AlRu₇ in Fm3̄m by r2SCAN -> density 11.21 g/cm³, mean distance to the nearest neighbour 2.679 Å, lattice constant a 7.578 Å, mean distance from the Ru site to its 12 nearest neighbours 2.679 Å
FSSc in P4/nmm by r2SCAN -> density 3.868 g/cm³, mean distance to the nearest neighbour 2.422 Å, lattice constant a 3.541 Å, lattice constant c 6.577 Å, mean distance from the Sc site to its 4 nearest neighbours 2.303 Å
H in P63/mmc by HSE06+D3 -> density 0.157 g/cm³, mean distance to the nearest neighbour 0.744 Å, shortest distance from H to its first shell of neighbours 0.744 Å, longest distance from H to its first shell of neighbours 0.744 Å [observed: H2 (solid, P63/mmc): density = 89 kg/m³ (solid just below freezing point)]
Al₃AsGaSb₃ in Pm by r2SCAN -> density 4.427 g/cm³, mean distance to the nearest neighbour 2.575 Å, lattice constant a 7.410 Å, lattice constant b 4.277 Å, lattice constant c 7.415 Å, β of the conventional cell 109.4 °
BaSrMn2Sn2Sb2 in Amm2 by r2SCAN -> density 5.747 g/cm³, mean distance to the nearest neighbour 2.944 Å, lattice constant a 5.234 Å, lattice constant b 4.901 Å, lattice constant c 18.38 Å, mean distance from Ba to its 17 nearest neighbours 3.880 Å
CuNiCo4 in F-43m by r2SCAN -> density 8.578 g/cm³, mean distance to the nearest neighbour 2.434 Å, lattice constant a 6.520 Å, mean distance from the Cu site to its 16 nearest neighbours 2.733 Å
Al₂BiGaIn₃P₅ in Cm by r2SCAN -> density 4.656 g/cm³, mean distance to the nearest neighbour 2.449 Å, lattice constant a 15.26 Å, lattice constant b 4.106 Å, lattice constant c 9.829 Å, β of the conventional cell 105.5 °
B1 InN, +3% uniaxial strain along [110] by HSE06 -> density 8.442 g/cm³, mean distance to the nearest neighbour 2.289 Å, shortest distance from In to its first shell of neighbours 2.289 Å, longest distance from In to its first shell of neighbours 2.353 Å, mean transverse strain -0.698 % [observed: unstrained InN (hexagonal, P63mc): density = 6.89 g/cm³]
Ir₂Si in P6̄2m by r2SCAN -> density 16.43 g/cm³, mean distance to the nearest neighbour 2.355 Å, lattice constant a 6.177 Å, lattice constant c 3.786 Å, mean distance from the Ir site to its first shell of neighbours 2.659 Å [observed: Ir2Si (Pnma): density = 17.066 g/cm³ (X-ray)]
AuInS₂ in P4₂/m by r2SCAN -> density 5.229 g/cm³, mean distance to the nearest neighbour 2.359 Å, lattice constant a 5.919 Å, lattice constant c 6.815 Å, mean distance from the In site to its 4 nearest neighbours 2.522 Å
AuNa in Fm3̄m by HSE06 -> density 6.631 g/cm³, mean distance to the nearest neighbour 3.020 Å, lattice constant a 6.040 Å, mean distance from the Na site to its 6 nearest neighbours 3.020 Å
Au₂LaZn₃ in P6/mmm by r2SCAN -> density 10.52 g/cm³, mean distance to the nearest neighbour 2.792 Å, lattice constant a 5.486 Å, lattice constant c 4.415 Å, mean distance from the Au site to its 6 nearest neighbours 2.717 Å
S₃Se₃TiZr in Pm by r²SCAN+D3(BJ) -> density 4.635 g/cm³, mean distance to the nearest neighbour 2.386 Å, lattice constant a 5.209 Å, lattice constant b 3.590 Å, lattice constant c 9.138 Å, β of the conventional cell 98.18 °
Zr2TiZn in P42/mmc by r2SCAN -> density 6.403 g/cm³, mean distance to the nearest neighbour 2.728 Å, lattice constant a 5.371 Å, lattice constant c 5.317 Å, mean distance from the Zn site to its 12 nearest neighbours 2.992 Å
Al₅Ti₂ in C2/m by r2SCAN -> density 3.445 g/cm³, mean distance to the nearest neighbour 2.723 Å, lattice constant a 9.489 Å, lattice constant b 3.833 Å, lattice constant c 6.173 Å, β of the conventional cell 98.06 °
Ag₂Ba₄CoCuN₂ in I4/mmm by r2SCAN -> density 6.257 g/cm³, mean distance to the nearest neighbour 2.556 Å, lattice constant a 8.231 Å, mean distance from the Ba site to its 2 nearest neighbours 2.910 Å
PdPtSn2 in Pmn21 by r2SCAN -> density 11.45 g/cm³, mean distance to the nearest neighbour 2.663 Å, lattice constant a 3.962 Å, lattice constant b 6.107 Å, lattice constant c 6.462 Å, mean distance from Pd to its 10 nearest neighbours 2.912 Å
IrLa₂Mg₄Pd in Amm2 by r2SCAN -> density 5.997 g/cm³, mean distance to the nearest neighbour 2.831 Å, lattice constant a 8.410 Å, lattice constant b 4.247 Å, lattice constant c 10.45 Å, mean distance from the Mg site to its 12 nearest neighbours 3.208 Å
YLuPAsO8 in I-4m2 by r2SCAN -> density 5.611 g/cm³, mean distance to the nearest neighbour 1.724 Å, lattice constant a 6.932 Å, lattice constant c 6.131 Å, mean distance from the P site to its 4 nearest neighbours 1.545 Å
CdLaZn in P6₃/mmc by r2SCAN -> density 7.033 g/cm³, mean distance to the nearest neighbour 2.983 Å, lattice constant a 4.850 Å, lattice constant c 7.342 Å, mean distance from Cd to its 3 nearest neighbours 2.800 Å, mean distance from Zn to its 3 nearest neighbours 2.800 Å
B1 OZn by r2SCAN -> density 6.902 g/cm³, mean distance to the nearest neighbour 2.139 Å, lattice constant a 4.278 Å, mean distance from Zn to its 6 nearest neighbours 2.139 Å [observed: density = 6.91 g/cm³ (rock salt), a = 4.275 Å (rocksalt, high-pressure phase, X-ray diffraction)]
AuF₂Na in P6₃/mmc by r2SCAN -> density 8.228 g/cm³, mean distance to the nearest neighbour 2.303 Å, lattice constant a 3.068 Å, lattice constant c 12.77 Å, mean distance from the Au site to its 6 nearest neighbours 2.573 Å
NScTi in P6̄m2 by r2SCAN -> density 4.252 g/cm³, mean distance to the nearest neighbour 2.303 Å, lattice constant a 3.062 Å, lattice constant c 10.28 Å, mean distance from the Ti site to its first shell of neighbours 2.809 Å
cubic CaF₂, +1% biaxial strain in the (110) plane by r2SCAN -> density 3.186 g/cm³, mean distance to the nearest neighbour 2.354 Å, shortest distance from Ca to its first shell of neighbours 2.354 Å, longest distance from Ca to its first shell of neighbours 2.375 Å, strain normal to the (110) plane -0.838 % [observed: unstrained CaF2 (cubic, Fm-3m): density = 3.18 g/cm³ (293 K)]